Calculated properties

the reaction Rh(acac)(cod)* + H* → Rh(cod)* + Hacac* on Rh(111) precovered with 5.1 H per nm² (1.57 nm² cell, Hacac: acetylacetone (enol), acac: acetylacetonate, cod: 1,5-cyclooctadiene) was studied in RPBE//rev-vdW-DF2 (remark: a lower path, on which other bonds change too, may exist), where its activation energy relative to the separately adsorbed reactants equals 1.12 eV.

Within RPBE//rev-vdW-DF2, the elementary step H2O(ads) + F(ads) → HF(ads) + OH(ads) on η2-CuAl(001) (Al/Cu termination, axes b < c < a) (remark: a lower minimum lies just before the saddle) is found to have an activation energy relative to the separately adsorbed reactants of 1.13 eV.

fluorine-assisted abstraction H2O* + F* → HF* + OH* on Mo(321) precovered with 10.8 F per nm² (surface cell area 1.11 nm²) was studied in RPBE//rev-vdW-DF2, where its activation energy relative to the separately adsorbed reactants equals 0.38 eV and its E_a,rev (from separately adsorbed products) equals 0.50 eV.

the conversion of adsorbed CHCHCHCHCCH and adsorbed oxygen into adsorbed CHCHCCHCCH and adsorbed OH on Ir(100) was studied in rev-vdW-DF2 (remark: this method missed its lab check), where its activation energy relative to the separately adsorbed reactants equals 1.28 eV.

the surface reaction Ti(CH3)Cl3* + SiI3* → Ti(CH3)Cl2* + SiClI3* on the Si-terminated C49-TiSi2(021) surface (axes a < c < b) was studied in r²SCAN+rVV10//rev-vdW-DF2 (remark: the same calculation in rev-vdW-DF2 missed its lab check; an adsorbed state has a lower form, perhaps behind a barrier; the surface itself rearranges; an adsorbate has partly split; DFT didn't follow the whole path), where its activation energy relative to the separately adsorbed reactants equals 0.63 eV.

Within rev-vdW-DF2, Ni(tmeda)Cl2* + AlH(CH3)2* → Ni(tmeda)Cl* + AlH(CH3)2Cl* over Al-terminated Ni2Al3(10-11) (tmeda: tetramethylethylenediamine) (remark: this method missed its lab check; a lower path, on which other bonds change too, may exist; a much lower path may exist) is found to have an activation energy relative to the separately adsorbed reactants of 1.23 eV.

the reaction Al(CH3)2BrCl* + ZrBr3* → Zr(CH3)Br3* + Al(CH3)BrCl* on Al-terminated D023-ZrAl3(110) was studied in RPBE//rev-vdW-DF2 (remark: further bonds break past the saddle), where its activation energy relative to the separately adsorbed reactants equals 1.83 eV.

Within optB88-vdW//rev-vdW-DF2, the reaction H2* + Br* → HBr* + H* on Hf/N-terminated HfN(100) (remark: the same calculation in rev-vdW-DF2 missed its lab check; a lower path, on which other bonds change too, may exist; freeing the products takes more than this barrier; the path's real top is probably higher; probably too high; only an estimate, as no saddle converged; a reactant or product has no intact minimum) is found to have an activation energy relative to the separately adsorbed reactants of 1.93 eV.

the RuCl4* + AlCl2* → AlCl3* + RuCl3* step on the (110) surface of RuAl with mixed Al/Ru termination was studied in RPBE//rev-vdW-DF2 (remark: close to its periodic image, so may depend on the cell's size; the saddle is only one stage's, and another may be higher; DFT didn't follow the whole path), where its activation energy relative to the separately adsorbed reactants equals 0.97 eV.

the reaction Ru(tmm)(CO)3* + O* → Ru(CO)3* + CH2C(CH2)CH2O* on Ru(10-15) precovered with 8.9 O per nm² (1.69 nm² cell, tmm: trimethylenemethane) was studied in optB88-vdW//rev-vdW-DF2 (remark: the same calculation in rev-vdW-DF2 missed its lab check on clean surfaces' barriers; the layer rearranges into a higher form than its reference, and a lower one may exist; an adsorbed state may be short-lived; the layer rearranges into a lower form than its reference; the layer has a lower arrangement that the search missed; the barrier may be far too high, as the path may not begin at the reactant's lowest pose; the search may have missed a lower arrangement of the layer; the barrier may be too low, as DFT didn't follow the whole path; DFT didn't follow the whole path), where its activation energy relative to the separately adsorbed reactants equals 2.17 eV.

Within rev-vdW-DF2, the reaction Cu(iPr-amd)* + H* → Cu* + HiPr-amd* on Al-terminated θ-CuAl2(001) precovered with 16.4 H per nm² (1.83 nm² cell, HiPr-amd: N,N'-diisopropylacetamidine, iPr-amd: N,N'-diisopropylacetamidinate) (remark: this method missed its lab check on clean surfaces' barriers; the surface itself rearranges; the layer rearranges into a higher form than its reference, and a lower one may exist; the barrier may be too high, as the path starts above the reactants' lowest state; may include a further rebuilding of the surface; the barrier may be too low, as DFT didn't follow the whole path) is found to have an activation energy relative to the separately adsorbed reactants of 2.27 eV.

the conversion of adsorbed CH2CHC and adsorbed oxygen into adsorbed CHCHC and adsorbed OH on Pt(111) was studied in RPBE//rev-vdW-DF2, where its activation energy relative to the separately adsorbed reactants equals 1.43 eV.